Calculated properties

With MACE-MPA-0 (machine-learned potential), we obtain for As1 Ga2 In1 P2 (Imm2) ([100] axis strained uniaxially by +1.2%) a volume of 24 Å³/atom.